First-principles data

Al3GaTe6 [P21, #4] | r²SCAN+rVV10 | energy of formation: -0.5 eV per atom
GdPb14NaTe24 [P1, #1] | r²SCAN+rVV10 (remark: the magnetic order is undecided) | largest atomic moment: 7.04 μB | magnetisation: 0.06 T | lead of parallel spins over the best other order: -2 meV per magnetic atom